Calculated properties

gaseous PbF2 | PBE0-D3(BJ) | Pb-F distance (centre to ligand) 2.036 Å | intrinsic atomic orbital charge on the central Pb 1.24 e | Bader charge on the central Pb 1.44 e
orthorhombic intermetallic La2Zn5Sn [Cmcm], r²SCAN meta-GGA geometry, axes labelled b, c, a from longest to shortest | r2SCAN with spin–orbit coupling + Boltzmann transport with a constant relaxation time (remark: the same calculation in r2SCAN missed its lab check on Hall coefficients for a constant mean free path; the mean Hall coefficient's sign depends on the scattering that is assumed; so anisotropic that a polycrystal's value can lie far from the mean) | ordinary weak-field Hall coefficient at 295 K (negative if electron-like) (field along a) -6.18 ×10⁻¹⁰ m³/C | ordinary weak-field Hall coefficient at 295 K (negative if electron-like) (field along b) 1.29 ×10⁻¹⁰ m³/C | ordinary weak-field Hall coefficient at 295 K (negative if electron-like) (field along c) 7.66 ×10⁻¹⁰ m³/C | ordinary weak-field Hall coefficient at 295 K (negative if electron-like) (averaged over directions) 0.922 ×10⁻¹⁰ m³/C